Ba2Mn2Sb3Bi [Immm], +1.5% biaxial strain in the (001) plane / DFT (PBE) / volume per atom: 31.8 Å^3/atom
2H-WTe2 [P63/mmc] / rev-vdW-DF2 / volume per atom: 25.7 Å^3/atom
magnesium phosphide (Mg₃P₂) [P-3m1, no. 164], -1% biaxial strain in the (0001) plane / DFT (PBE) (remark: doubtful: the cell isn't fully relaxed) / calculated minimum direct band gap: 1.576 eV [experiment: unstrained Mg3P2 (Ia-3): band gap 1.6 eV (approximate value)]
FePtB [Cm] / MACE-MPA-0 (machine-learned potential) / compression modulus: 198 GPa